Simulation summary

## InGaZnO₄ in R3m, Hg atom occupying a Ga lattice site (HgGa), 1 in 4
PBE0 results
remark: doubtful
theoretical largest gap near E_F: 1.722 eV
net μ_spin per cell: 0.998 μ_B
measured: undoped InGaZnO4 (R-3m): band gap = 3.5 eV (single crystal)